Computed values

A neutral Ge-on-Mg antisite defect (Ge_Mg) in Mg2GeSi2O8 (space group C2/m, #12) (26-atom supercell) was studied in HSE06 hybrid DFT, where its mean radial displacement of the defect's first coordination shell (positive outward) equals 0.141 angstrom and its largest atomic shift in the host crystal equals 0.263 angstrom.
A neutral B vacancy (site 1 of 3) in Ga2Al2B3P7 (space group Cm) (42-atom cell) was studied in r2SCAN meta-GGA, where its mean radial displacement of the defect's first coordination shell (positive outward) equals 0.219 angstrom and its largest atomic shift in the host crystal equals 0.320 angstrom.
Within r2SCAN meta-GGA, the neutral Ge vacancy (V_Ge) (site 2 of 3) in scandium germanide (ScGe2) (space group C2/c, #15) (48-atom supercell) is found to have a mean radial displacement of the defect's first coordination shell (positive outward) of 0.013 angstrom and a largest atomic shift in the host crystal of 0.053 angstrom.
A neutral Sn-on-Te antisite defect (Sn_Te) in ordered Sn0.5Ge0.5Se0.5Te0.5 (space group Pm, #6) (32-atom supercell) was studied in DFT (PBEsol), where its mean radial displacement of the defect's first coordination shell (positive outward) equals -0.062 angstrom and its largest atomic shift in the host crystal equals 0.076 angstrom.